Computed values

crystal, space group, case, functional, result
PdYBa2O6, #225, "neutral Pd monovacancy, 40-atom simulation cell, with respect to the elemental phases", DFT-PBEsol, E_f 8.94 eV
1T-PtS2, #164, "Fe at the Pt position, 1 in every 9 substituted", r2SCAN+rVV10, energy of substitution 0.65 eV
Cr2Ti2C3, #12, -, OFR2, D(E) averaged from about 0.2 eV below to about 0.2 eV above EF 0.677 states/eV per atom
TaHfN, #129, "Zr at the Ta position, 1 in every 8 substituted", PET-OMAD-S (machine-learned potential), energy of substitution 0.11 eV